Computed values

erbium-doped HfO₂, monoclinic P21/c polymorph, 12.5% cation-site substitution, 3.12% of O sites vacant as compensation, fully relaxed Hf₂₈Er₄O₆₂ supercell, one special quasi-random structure
functional: r2SCAN+rVV10
effective coordination number of Er: 6.6
mean bond length of Er: 2.263 Å
effective coordination number of Hf: 6.5
mean bond length of Hf: 2.120 Å
effective coordination number of O: 3.4
mean bond length of O: 2.132 Å